Computed values

Formula	System	Theory	Remark	Result
single gas-phase pair of neutral K and Mn atoms	lowest potential curve found, separated-atom asymptote set to zero	scalar-relativistic PBE0	not checked against measurements	interatomic potential at 0.5 Å 926.5 eV; interatomic potential at 0.6 Å 532.2 eV; interatomic potential at 0.7 Å 294.7 eV; interatomic potential at 0.8 Å 171.5 eV; interatomic potential at 0.9 Å 109.0 eV; interatomic potential at 1 Å 72.17 eV
single gas-phase pair of neutral Fe and Mo atoms	lowest potential curve found, separated-atom asymptote set to zero	scalar-relativistic LDA	not checked against measurements	interatomic potential at 1.2 Å 27.78 eV; interatomic potential at 1.3 Å 13.05 eV; interatomic potential at 1.4 Å 4.475 eV; interatomic potential at 1.5 Å -0.256 eV; interatomic potential at 1.6 Å -2.674 eV; interatomic potential at 1.8 Å -3.988 eV
single gas-phase pair of neutral Ru and Rh atoms	lowest potential curve found, separated-atom asymptote set to zero	scalar-relativistic ωB97M-V	not checked against measurements	interatomic potential at 1.3 Å 38.74 eV; interatomic potential at 1.4 Å 21.97 eV; interatomic potential at 1.5 Å 12.04 eV; interatomic potential at 1.6 Å 6.122 eV; interatomic potential at 1.8 Å 0.468 eV; interatomic potential at 2 Å -1.414 eV
single gas-phase pair of neutral S and Sr atoms	lowest potential curve found, separated-atom asymptote set to zero	scalar-relativistic r2SCAN	not checked against measurements	interatomic potential at 1.8 Å 1.990 eV; interatomic potential at 2 Å -1.874 eV; interatomic potential at 2.2 Å -3.552 eV
single gas-phase pair of neutral Ne and Na atoms	lowest potential curve found, separated-atom asymptote set to zero	scalar-relativistic Hartree-Fock	not checked against measurements	interatomic potential at 1.4 Å 5.133 eV; interatomic potential at 1.5 Å 3.233 eV; interatomic potential at 1.6 Å 2.072 eV; interatomic potential at 1.8 Å 0.924 eV; interatomic potential at 2 Å 0.483 eV; interatomic potential at 2.2 Å 0.301 eV
single gas-phase pair of neutral Ca and Tc atoms	lowest potential curve found, separated-atom asymptote set to zero	scalar-relativistic MP2	not checked against measurements; less sure, as one determinant describes the pair poorly	interatomic potential at 1.8 Å 2.265 eV; interatomic potential at 2 Å 0.709 eV
an isolated pair of neutral P and Y atoms	lowest electronic state found, relative to the separate atoms	scalar-relativistic ωB97M-V	not checked against measurements	interatomic potential at 1.1 Å 76.67 eV; interatomic potential at 1.2 Å 49.68 eV; interatomic potential at 1.3 Å 31.86 eV; interatomic potential at 1.4 Å 20.40 eV; interatomic potential at 1.5 Å 12.96 eV; interatomic potential at 1.6 Å 7.735 eV
single gas-phase pair of neutral W and Au atoms	lowest potential curve found, separated-atom asymptote set to zero	scalar-relativistic r2SCAN	not checked against measurements	interatomic potential at 0.45 Å 7694.6 eV; interatomic potential at 0.5 Å 5391.7 eV; interatomic potential at 0.6 Å 2741.6 eV; interatomic potential at 0.7 Å 1508.8 eV; interatomic potential at 0.8 Å 866.6 eV; interatomic potential at 0.9 Å 513.0 eV